{"compound": "Ge (Fd-3m) with Zn on 0.781% of the Ge sites (3.4×10²⁰ cm⁻³)", "system": "periodic array of neutral dopants, at the undoped r2SCAN lattice, site symmetry -43m", "method": "r2SCAN", "remark": "not checked against measurements", "mean Zn nearest-neighbour bond length [Å]": 2.393, "Zn offset from the regular lattice position [Å]": 0.00, "mean nearest-neighbour distance at the substitution site in the pristine host [Å]": 2.458}
{"compound": "AlAs (F-43m) with Zn on 1.56% of the Al sites (3.4×10²⁰ cm⁻³)", "system": "periodic array of neutral dopants, at the undoped r2SCAN lattice, site symmetry -43m", "method": "r2SCAN", "remark": "not checked against measurements", "mean Zn nearest-neighbour bond length [Å]": 2.456, "Zn offset from the regular lattice position [Å]": 0.00, "mean nearest-neighbour distance at the substitution site in the pristine host [Å]": 2.459}